First-principles data

1. Y3Mn2Sb3O14 in No. 166: r2SCAN+U calculated band gap 1.62 eV
2. LaMoN3 in P21/m: DFT (r2SCAN) 2p-projected electron count per N site in the occupied bands 3.9, mean energy of the filled nitrogen 2p states measured from the valence band edge -2.27 eV
3. GaSbS in No. 36: hybrid DFT (HSE06) calculated band gap 0.00 eV
4. FePSe in No. 31: hybrid DFT (HSE06) calculated band gap 0.00 eV
5. La3Mg2Zn in P4/mmm: DFT (r2SCAN) elastic constant C11 52.5 GPa, elastic constant C12 32.0 GPa, elastic constant C13 32.9 GPa, elastic constant C33 44.9 GPa, elastic constant C44 35.8 GPa, elastic constant C66 34.6 GPa
6. CuAg4Ga4 in I4/mmm: DFT (r2SCAN) mean Cu Bader volume 13.4 Å³, mean Ag Bader volume 17.3 Å³, mean Ga Bader volume 15.9 Å³
7. KPbB5O9 in No. 14: DFT (r2SCAN) cell volume per atom 12.1 Å³/atom
8. CoHC5O4 in No. 12: r2SCAN shifted to the HSE06 gap refractive index at 589 nm in a direction 7° from the a axis 1.66, refractive index at 589 nm for light polarized along b 2.11, principal refractive index at 589 nm (axis nearly normal to the ab plane) 2.15